Simulation summary

According to HSE06 on r2SCAN geometries, a Ga atom (bonded to 4 O; 3.92 Å from the defect) at an O vacancy (charge 0; the missing O was bonded to 2 In and 1 Ga; nearest metals Ga at 1.1 Å, In at 2.0 Å, In at 3.0 Å, Zn at 3.2 Å and In at 3.6 Å) in amorphous InGaZnO4 (cooled at 270 K/ps) (remark: such values missed their lab check; a learned potential made the glass; includes a lasting rearrangement of the glass; the sign means little, as η is near 1) has a quadrupole coupling C_Q of ⁷¹Ga of 18.2 MHz.